{"formula": "ScCuAu", "sg": "I4mm", "xc": "r²SCAN", "cell volume per atom [Å^3/atom]": 16.6}
{"formula": "Tl4Y3US8", "sg": "R-3m", "xc": "r2SCAN+rVV10", "cell volume per atom [Å^3/atom]": 26.1}
{"formula": "La4ZnGaN", "sg": "Cmcm", "xc": "r²SCAN", "cell volume per atom [Å^3/atom]": 27.8}
{"formula": "La2Ru2Ge2C", "sg": "C2/m", "xc": "r²SCAN", "cell volume per atom [Å^3/atom]": 19.8}
{"formula": "LaYMn2Si4", "sg": "Pm", "xc": "r²SCAN", "cell volume per atom [Å^3/atom]": 18.5}
{"formula": "Y3Mg2Al", "sg": "P-3m1", "xc": "r²SCAN", "cell volume per atom [Å^3/atom]": 26.0}
{"formula": "Co5Se8", "sg": "F-43m", "xc": "r²SCAN", "cell volume per atom [Å^3/atom]": 18.6}
{"formula": "La3As2Se", "sg": "Immm", "xc": "r2SCAN+rVV10", "cell volume per atom [Å^3/atom]": 29.0}
{"formula": "MgHf2Ir3", "sg": "P4/mmm", "xc": "r²SCAN", "cell volume per atom [Å^3/atom]": 16.6}
{"formula": "V5Cr4Zn", "sg": "P4/mmm", "xc": "r²SCAN", "cell volume per atom [Å^3/atom]": 12.9}
{"formula": "CaAcSnN3", "sg": "Pmmn", "xc": "r²SCAN", "cell volume per atom [Å^3/atom]": 16.6}
{"formula": "SrPd2AsP", "sg": "I4mm", "xc": "r²SCAN", "cell volume per atom [Å^3/atom]": 18.7}
{"formula": "RuRhPt6", "sg": "P4/mmm", "xc": "r²SCAN", "cell volume per atom [Å^3/atom]": 15.0}
{"formula": "CuBe2Cl6", "sg": "C2/c", "xc": "r2SCAN+rVV10", "cell volume per atom [Å^3/atom]": 21.8}
{"formula": "Pd3RhO6", "sg": "Cmmm", "xc": "r²SCAN", "cell volume per atom [Å^3/atom]": 11.3}
{"formula": "ZrRh2Al5", "sg": "I4/mmm", "xc": "r²SCAN", "cell volume per atom [Å^3/atom]": 15.5}